{"compound": "Al-decorated Σ5 (210)[001] symmetric tilt grain boundary in bcc Mo", "system": "solute coverage 1.13 atoms/nm²", "method": "DFT (PBEsol)", "remark": "the same calculation in r2SCAN missed its lab check", "segregation energy from its most stable site in bulk Mo (negative if bound) (most stable site) [eV]": -0.19}